First-principles data

Task: estimate the r2SCAN result for NbAl3O7 (Cmcm).
Answer: energy of formation -2.83 eV per atom

Q: What does MACE-MPA-0 (machine-learned potential) give for Pb2Sn2CGe3 (Pmm2)?
A: The energy of formation is 0.44 eV per atom.

Q: What does r2SCAN give for BiLa6O12 (R-3)?
A: The lattice constant a is 10.46 Å, the lattice constant c is 9.963 Å, the density is 6.511 g/cm³ and the mean distance to the nearest neighbour is 2.274 Å.

Q: What does HSE06 give for PdV5 (Cmmm)?
A: The volume is 13.2 Å³ per atom.

Q: What does OFR2 give for TiSiC2 (P3m1)?
A: The theoretical smallest direct gap is 1.143 eV.

Task: estimate the r2SCAN result for Gd2MnCo2 (Immm).
Answer: energy of formation -0.08 eV per atom

Q: What does r2SCAN give for CaBa (Pm-3m)?
A: The bulk modulus is 11 GPa.

Task: estimate the PBEsol result for Hg4SSeTe2 (P3m1).
Answer: shear modulus (Hill average) 13.45 GPa, Young's modulus (Hill average) 36.80 GPa, elastic constant C11 65.21 GPa, elastic constant C12 39.98 GPa, elastic constant C13 33.19 GPa and elastic constant C33 75.69 GPa

Task: estimate the PET-OMAD-S+D3(BJ) (machine-learned potential) result for SrCaPCl (P3m1).
Answer: energy of formation -1.74 eV per atom

Task: estimate the r2SCAN result for GaAlInP3 (Cc).
Answer: static permittivity 11.2

Task: estimate the r2SCAN result for NiCuMoTi3 (I4/mmm) ((110) biaxial strain, ε = -1%).
Answer: density of states within about 0.4 eV of the Fermi level 1.035 states/eV per atom, energy relative to the unstrained cell 1.612 meV/atom and mean in-plane stress, positive in tension -1.834 GPa

Q: What does r2SCAN give for Pb2SnSTe2 (Imm2)?
A: The highest zone-centre vibration of the computed cell is 167.6 cm⁻¹.